Within r2SCAN, tantalum carbide [Fm-3m] ([100] tensile deformation with full transverse and shear relaxation) is found to have a lateral strain ε_lat normal to the plane containing the load axis and [010] at 1% longitudinal tensile strain of -0.1 %, a lateral strain ε_lat normal to the plane containing the load axis and [010] at 2.5% longitudinal tensile strain of -0.3 % and a lateral strain ε_lat normal to the plane containing the load axis and [010] at 5% longitudinal tensile strain of -0.7 %. AlN [P63mc] (wurtzite structure, under a constant hydrostatic pressure of 8 GPa, in tension along [2-1-10], other stresses relaxed, stress and strain counted from the hydrostatic state) was studied in r2SCAN, where its lateral strain ε_lat normal to the plane containing the load axis and [0001] at 1% longitudinal tensile strain equals -0.3 %, its lateral strain ε_lat normal to the plane containing the load axis and [0001] at 2.5% longitudinal tensile strain equals -0.8 %, its lateral strain ε_lat normal to the plane containing the load axis and [0001] at 5% longitudinal tensile strain equals -1.7 %, its lateral strain ε_lat normal to the plane containing the load axis and [0001] at 7.5% longitudinal tensile strain equals -2.6 %, its lateral strain ε_lat normal to the plane containing the load axis and [0001] at 10% longitudinal tensile strain equals -3.6 % and its lateral strain ε_lat normal to the plane containing the load axis and [0001] at 12.5% longitudinal tensile strain equals -4.7 %. W [Im-3m] (in compression along [110], other stresses relaxed) was studied in r2SCAN, where its [001] lateral strain at a longitudinal compressive strain of 11.2% equals 6.2 %, its [001] lateral strain at a longitudinal compressive strain of 12% equals 7.1 %, its [001] lateral strain at a longitudinal compressive strain of 12.5% equals 7.9 %, its [001] lateral strain at a longitudinal compressive strain of 13% equals 8.8 % and its [001] lateral strain at a longitudinal compressive strain of 14% equals 11.1 %. Within r2SCAN, InP [F-43m] (under a constant hydrostatic pressure of 8 GPa, in tension along [100], other stresses relaxed, stress and strain counted from the hydrostatic state) is found to have a lateral strain ε_lat normal to the plane containing the load axis and [010] at 1% longitudinal tensile strain of -0.4 %, a lateral strain ε_lat normal to the plane containing the load axis and [010] at 2.5% longitudinal tensile strain of -1.0 %, a lateral strain ε_lat normal to the plane containing the load axis and [010] at 5% longitudinal tensile strain of -2.0 %, a lateral strain ε_lat normal to the plane containing the load axis and [010] at 7.5% longitudinal tensile strain of -2.9 %, a lateral strain ε_lat normal to the plane containing the load axis and [010] at 10% longitudinal tensile strain of -3.7 % and a lateral strain ε_lat normal to the plane containing the load axis and [010] at 12.5% longitudinal tensile strain of -4.5 %.